Computed values

compound	space group	system	functional	remark	result
monoclinic ZrO<sub>2</sub>	-	C<sub>O</sub>-Al<sub>Zr</sub> complex, charge 0, spin 1/2, on the O site with 3 Zr at a mean 2.09 Å, about C1 symmetry, nucleus: O with 4 Zr at 2.12 to 2.37 Å, 2.84 Å from the atom with the most spin	r2SCAN on HSE06 geometries	this charge is never the stable one; in a test radical the isotropic part was over 25% off the all-electron value	isotropic ¹⁷O hyperfine coupling a -10.4 MHz; axial ¹⁷O hyperfine coupling b (A∥ = a + 2b) -2.75 MHz
HfO2	Pca21	W on Hf's site, charge -3, spin 1/2, about C1 symmetry, nucleus: O with 1 W at 2.03 Å and 3 Hf at 2.04 to 2.86 Å, 2.03 Å from the atom with the most spin	DD-PBE0 on HSE06 geometries	the electron may be partly the host's own	isotropic ¹⁷O hyperfine coupling a 1.10 MHz; axial ¹⁷O hyperfine coupling b (A∥ = a + 2b) -6.87 MHz; net spin on the atom (in its Voronoi cell) 0.055 electrons
MgO	-	Na<sub>Mg</sub>-Li<sub>Mg</sub> complex, charge -1, spin 1/2, about Cs symmetry, nucleus: O with 6 Mg at 2.11 to 2.17 Å, 2.7 Å from the atom with the most spin	PBEsol on HSE06 geometries	HSE06, which gave the structure, may spread the hole too far	isotropic ¹⁷O hyperfine coupling a -8.21 MHz; axial ¹⁷O hyperfine coupling b (A∥ = a + 2b) -19.3 MHz; quadrupole coupling eQVzz/h of ¹⁷O -2.01 MHz; net spin on the atom (in its Voronoi cell) 0.124 electrons
bixbyite In<sub>2</sub>O<sub>3</sub>	-	Ga<sub>In</sub>-Al<sub>In</sub> complex, charge +1, spin 1/2, on the In site with 6 O at a mean 2.18 Å and the In site with 6 O at a mean 2.19 Å, about C1 symmetry, nucleus: O with 4 In at 2.12 to 2.27 Å, 2.71 Å from the atom with the most spin	PBEsol on HSE06 geometries	-	isotropic ¹⁷O hyperfine coupling a -4.16 MHz; axial ¹⁷O hyperfine coupling b (A∥ = a + 2b) -16.1 MHz; quadrupole coupling eQVzz/h of ¹⁷O -1.33 MHz; net spin on the atom (in its Voronoi cell) 0.099 electrons
HfZrO<sub>4</sub>	Pc	Y<sub>Zr</sub>-Al<sub>Zr</sub> complex, polar orthorhombic phase, Hf and Zr in alternate (001) planes, charge -1, spin 1/2, about C1 symmetry, nucleus: O with 1 Al at 1.91 Å, 1 Hf at 2.30 Å and 1 Y at 2.58 Å, with the most spin	DD-PBE0 on HSE06 geometries	this charge is never the stable one	isotropic ¹⁷O hyperfine coupling a -46.4 MHz; axial ¹⁷O hyperfine coupling b (A∥ = a + 2b) -110 MHz; quadrupole coupling eQVzz/h of ¹⁷O -11.6 MHz; net spin on the atom (in its Voronoi cell) 0.716 electrons
α-quartz GeO<sub>2</sub>	-	H<sub>i</sub>-H<sub>i</sub> complex, charge +1, spin 1/2, about C1 symmetry, nucleus: O with 1 H at 0.98 Å and 2 Ge at 1.80 to 2.19 Å, 2.19 Å from the atom with the most spin	r2SCAN on HSE06 geometries	this charge is never the stable one; in a test radical the isotropic part was over 25% off the all-electron value	isotropic ¹⁷O hyperfine coupling a -223 MHz; axial ¹⁷O hyperfine coupling b (A∥ = a + 2b) -16.9 MHz
α-quartz SiO2	P3221	Os on Si's site, charge +2, spin 1, about C2 symmetry, nucleus: O with 1 Si at 1.74 Å and 1 Os at 1.78 Å, 1.78 Å from the atom with the most spin, mean of 2 alike	DFT-HSE06	the ground state is unsure	isotropic ¹⁷O hyperfine coupling a -12.2 MHz; axial ¹⁷O hyperfine coupling b (A∥ = a + 2b) 11.3 MHz; quadrupole coupling eQVzz/h of ¹⁷O -6.62 MHz; field-gradient asymmetry η 0.01; net spin on the atom (in its Voronoi cell) 0.232 electrons; net s spin on the atom (in its PAW sphere) 0.004 electrons
tetragonal SrTiO<sub>3</sub>	I4/mcm	Tc<sub>Ti</sub>, charge +2, spin 1/2, about C1 symmetry, nucleus: O with 1 Tc at 1.82 Å, 1 Ti at 2.21 Å and 2 Sr at 2.73 Å, 1.82 Å from the atom with the most spin	PBEsol on HSE06 geometries	some of the distortion may be the host's own	isotropic ¹⁷O hyperfine coupling a 1.10 MHz; axial ¹⁷O hyperfine coupling b (A∥ = a + 2b) -1.52 MHz; quadrupole coupling eQVzz/h of ¹⁷O -0.78 MHz; net spin on the atom (in its Voronoi cell) -0.018 electrons